First-principles data

- free-standing (100) slab of polar orthorhombic (Pca21) ZrO2 with 6 cation layers, polar axis: c, in-plane lattice: relaxed, reference area: as cut, adsorbates: none: r2SCAN+rVV10 (remark: not checked against measurements; the film left that phase as it relaxed, and what it became depends on the search) mean bond length of O bound to 2 cations (at the surface) 1.99 Å, mean Bader charge of O bound to 2 cations (at the surface) -1.24 e, mean bond length of O bound to 4 cations (at the surface) 2.23 Å, mean Bader charge of O bound to 4 cations (at the surface) -1.37 e
- a free-standing (111) film of 5 cation layers cut from polar orthorhombic (Pca21) Hf0.5Zr0.5O2, polar axis c, Hf and Zr in alternate planes, at -1.5% biaxial strain, with 1 × (OH⁻ added on the positive face and H⁺ added on the negative face) per 44 Å² cell: r2SCAN+rVV10 (remark: not checked against measurements) mean bond length of O bound to 2 cations (at the polarization's negative face) 1.99 Å, mean Bader charge of O bound to 2 cations (at the polarization's negative face) -1.27 e, mean bond length of O bound to 3 cations (at the polarization's negative face) 2.13 Å, mean Bader charge of O bound to 3 cations (at the polarization's negative face) -1.33 e, mean bond length of O bound to 4 cations (at the polarization's negative face) 2.17 Å, mean Bader charge of O bound to 4 cations (at the polarization's negative face) -1.33 e
- vacuum-separated HfO2 (100) slab containing 6 cation layers and constructed from the monoclinic structure (space group P21/c), relaxed in-plane lattice parameters, as-cut surface areas, clean surfaces: r2SCAN+rVV10 (remark: not checked against measurements) mean bond length of O bound to 2 cations (at the surface) 1.97 Å, mean Bader charge of O bound to 2 cations (at the surface) -1.22 e, mean bond length of O bound to 4 cations (at the surface) 2.23 Å, mean Bader charge of O bound to 4 cations (at the surface) -1.38 e